Calculated properties

crystal	space group	case	experiment	theory	remark	result
Br$_2$Cl$_4$Cs$_2$S	I4/mmm	(1 0 0)-oriented surface, film thickness 11.1 Å	-	DFT-PBEsol	-	γ$_{surf}$ 0.1 J m-2
YIrZn intermetallic	P31m	-	-	DFT-r2SCAN	-	unit-cell parameter a 7.075 Å; unit-cell edge length c 3.921 Å
Sr$_2$IrGe (strontium iridium germanide)	Amm2	-	-	DFT-PBEsol	-	density of states within about 0.4 eV of the Fermi energy 0.607 states/eV per atom
InBiTe$_2$ (indium bismuth telluride)	R3m	cadmium incorporated on the indium sublattice (CdIn), site fraction 1/7	-	DFT (LDA)	-	substitution energy E$_{sub}$ 0.4 eV
Au$_2$SnSb (gold tin antimonide)	R$\bar{3}$m	(11$\bar{2}$0)-oriented surface, film thickness 4.1 Å	-	DFT-HSE06	-	calculated bandgap 0.0 eV
CdCr$_2$SnO$_6$ (cadmium chromium tin oxide)	R3	-	-	r2SCAN+rVV10	-	calculated largest gap near E$_F$ 1.935 eV; calculated energy gap between occupied and unoccupied states 1.935 eV
Ti$_4$Mo$_3$Al$_9$ intermetallic	P4/mmm	neutral molybdenum vacancy (VMo) (site 2 of 2), 32-atom host supercell, chemical potentials taken from the elemental phases	-	DFT-PBEsol	-	E$_{form}$ 1.4 eV
AsCsK$_2$O$_4$	I$\bar{4}$2m	(1 0 0)-oriented surface, film thickness 6.4 Å	-	HSE03	-	calculated bandgap 4.1 eV
AsBi$_2$PSc$_4$	P2/m	neutral scandium vacancy (VSc) (next to 2 As, 3 Bi and 1 P), 32-atom host supercell, chemical potentials taken from the elemental phases	-	PET-MAD-S 1.6 (machine-learned potential)	-	E$_{form}$ 3.3 eV
Zn$_2$TiO$_4$ (zinc orthotitanate)	Imma	lithium incorporated on the zinc sublattice (LiZn) (4-fold site), site fraction 1/8	-	TASK	doubtful	cell spin magnetic moment 0.975 μB
PdCu$_4$ intermetallic	C2/m	nickel incorporated on the palladium sublattice (NiPd), site fraction 1/6	-	r2SCAN+rVV10	-	substitution energy E$_{sub}$ 0.5 eV
Ag$_2$AlTe$_3$ (silver aluminum telluride)	Cc	neutral tellurium vacancy (VTe) (site 3 of 3), 36-atom host supercell, chemical potentials taken from the elemental phases	-	DFT-HSE06	doubtful: it includes the strain energy of another functional's geometry	E$_{form}$ 1.0 eV
Pd$_2$Au$_2$Al intermetallic	I4/mmm	-	-	DFT-HSE06	-	density of states within about 0.4 eV of the Fermi energy 0.251 states/eV per atom
SrCu$_2$Se$_2$ (strontium copper selenide)	P$\bar{3}$m1	-	-	TASK	-	m$_h$* (harmonic average over directions) 0.413 m_e
PtS$_2$ (platinum(IV) sulfide)	P6$_3$mc	-	PtS2 (P-3m1): band gap 0.95 eV	sX-LDA	-	calculated bandgap 0.9 eV
Ti5In4Ga	P4/mmm	(101) surface, 11.6 Å film	-	DFT-PBEsol	-	γ$_{surf}$ 1.7 J m-2
Mg$_8$Ga intermetallic	I4/mmm	-	-	MACE-MPA-0 (machine-learned potential)	-	C44 21.56 GPa; Poisson's ratio ν$_H$ in the Hill approximation 0.319; polycrystalline longitudinal sound velocity 5.060 km/s; transverse sound velocity v$_t$ of the polycrystalline aggregate 2.610 km/s; Debye temperature from elastic constants 310.6 K
TiVO$_4$ (titanium vanadium oxide)	Imm2	(0 1 0)-oriented surface, film thickness 5.6 Å	-	DFT-HSE06	-	maximum spin magnetic moment on a single atom 0.847 μB
KCr$_5$S$_8$ (potassium chromium sulfide)	C2/m	neutral sulfur vacancy (VS) (site 2 of 4), 28-atom host supercell, chemical potentials taken from the elemental phases	-	DFT-PBEsol	not the ground state	E$_{form}$ 3.2 eV
Ti$_2$WNi intermetallic	Fm$\bar{3}$m	neutral titanium antisite on the nickel site (TiNi), 32 atoms per supercell	-	SG4	-	density of states within about 0.4 eV of the Fermi energy 0.785 states/eV per atom
Sr$_2$Ag$_4$SnGe$_3$ (strontium silver tin germanide)	C222	-	-	DFT-r2SCAN	-	density of states within about 0.4 eV of the Fermi energy 0.395 states/eV per atom
CaAlSiN$_3$ (CASN)	P2$_1$	neutral oxygen interstitial ($\mathrm{O_{i}}$), 36-atom host supercell, chemical potentials taken from the elemental phases	-	SevenNet-0+D3(BJ) (machine-learned potential)	-	E$_{form}$ 0.1 eV
Fe5Al4Si	P4/mmm	(110) surface, 6.0 Å film	-	vdW-DF2	-	magnetic moment 0.6 Bohr magnetons per atom
Magnéli phase Ti6O11	P-1	-	-	DFT (LDA)	-	density of states within about 0.4 eV of the Fermi energy 0.541 states/eV per atom; spin polarisation of the electronic states near the Fermi level 14.74 %; maximum spin magnetic moment on a single atom 0.431 μB